First-principles data

According to PET-OMat-S (machine-learned potential), MgCu2In2S5 (P1) (Cm order) has a mean atomic volume of 22.0 A^3/atom. According to DFT-LDA, AlHfPd₆ (No. 65) (P4/mmm order) has a near-Fermi-level density of states (DOS, window half-width ≈ 0.4 eV) of 0.459 states/eV per atom. At the vdW-DF2 level, Sn (No. 12) shows a near-Fermi-level density of states (DOS, window half-width ≈ 0.2 eV) of 0.140 states/eV per atom. At the DFT (PBEsol) level, BrClIY (No. 2) (remark: doubtful) shows an orientationally averaged effective hole mass (harmonic average) of 3.351 m₀.